Calculated properties

With GAM, we obtain for L12-ordered CoPt3 (remark: without LO-TO splitting) a highest phonon wavenumber at q = 0 (without LO–TO splitting) of 199 1/cm.
With PET-OMat-S (machine-learned potential), we obtain for AgAl2B6 (P6/mmm) a cell volume per atom of 9.2 Å³/atom.
Calculations on AgAu3Sn (Cm) with MACE-MPA-0 (machine-learned potential) yield a cell volume per atom of 19.3 Å³/atom.
With M11-L, we obtain for CdZn3S2Se2 (P3m1) a directionally averaged hole effective mass (harmonic mean) of 0.405 m0.
With SG4, we obtain for InAlS2 (C2/c) (on the lattice of InAlSe2) a calculated band gap of 0.52 eV.
With DFT-LDA, we obtain for Tl3TeCl (C2/m) (remark: without LO-TO splitting) a highest phonon wavenumber at q = 0 (without LO–TO splitting) of 138 1/cm.
Calculations on MgTe (F-43m) (+2.25% shear strain between [001] and [110]) with r2SCAN meta-GGA (remark: without LO-TO splitting) yield a highest phonon wavenumber at q = 0 (without LO–TO splitting) of 239 1/cm. Experimentally, unstrained MgTe (phase not stated) has a zone-centre TO phonon of 235 cm⁻¹ (300 K, Raman spectroscopy).
Calculations on SbInSe3 (R3c) with r2SCAN meta-GGA (remark: doubtful) yield an orientationally averaged electronic relative permittivity εr,∞ of 11.94 and a static refractive index n(0) averaged over directions of 3.455.
With Stillinger-Weber (force field), we obtain for Cd4Hg2STe5 (P3m1) (under biaxial strain of -2% in the (0001) plane) a cell volume per atom of 31.4 Å³/atom.
Calculations on Ba4N2HI (R-3m) with DFT (PBEsol) yield a minimum optical phonon frequency ω_min at the Γ point (imaginary modes negative) of 21.47 1/cm.
With DFT-LDA, we obtain for Al2AsSb (P-4m2) a directionally averaged hole effective mass (harmonic mean) of 0.194 m0, a VRH shear modulus G of 35.20 GPa, a Hill-averaged Young's modulus of 89.31 GPa, a C11 of 118.5 GPa and a C12 of 26.55 GPa.
With DFT-LDA, we obtain for Hg2SiTe4 (I-42m) a cell volume per atom of 32.4 Å³/atom.
Calculations on Ru6ZnSi (P4/mmm) with PET-OMat-S (machine-learned potential) yield a C44 of 103.8 GPa, an isotropic Poisson ratio (VRH) of 0.367, a polycrystalline P-wave velocity of 5.653 km/s, a polycrystalline shear wave velocity of 2.593 km/s and a Debye temperature ΘD from the average sound velocity of 363.9 K.
Calculations on InPS2Se2 (C2) with HSE06 hybrid DFT yield a calculated band gap of 2.87 eV.
Calculations on CaClI (C2/m) (at 0.5 GPa) with rVV10 yield a cell volume per atom of 33.2 Å³/atom.
With HSE06 hybrid DFT, we obtain for Pd3In2Ge (P6/mmm) a minimum optical phonon frequency ω_min at the Γ point (imaginary modes negative) of -106.5 1/cm.